[PBEsol, Reuss's bound at 300 K] orthorhombic VFeP [#62]: bulk modulus in the Reuss approximation at 300 K calculated with the PBEsol functional = 257.3 GPa
[PBEsol, Reuss's bound at 300 K] monoclinic NaTi3N4 [#12]: bulk modulus in the Reuss approximation at 300 K calculated with the PBEsol functional = 199 GPa
[PBEsol, Reuss's bound at 300 K] anti-Th3P4-type Pr4As3: bulk modulus in the Reuss approximation at 300 K calculated with the PBEsol functional = 70 GPa
[PBEsol, Reuss's bound at 300 K] MoGaB [I41/amd]: bulk modulus in the Reuss approximation at 300 K calculated with the PBEsol functional = 214.9 GPa
[PBEsol, Reuss's bound at 300 K] LiTi3N4 [C2/m]: bulk modulus in the Reuss approximation at 300 K calculated with the PBEsol functional = 229 GPa
[PBEsol, Reuss's bound at 300 K] NaZnBi [P4/nmm]: bulk modulus in the Reuss approximation at 300 K calculated with the PBEsol functional = 25 GPa
[PBEsol, Reuss's bound at 300 K] tetragonal SmAsO4 [#88]: bulk modulus in the Reuss approximation at 300 K calculated with the PBEsol functional = 145 GPa
[PBEsol, Reuss's bound at 300 K] orthorhombic Mo2OsB2 [#58]: bulk modulus in the Reuss approximation at 300 K calculated with the PBEsol functional = 330.9 GPa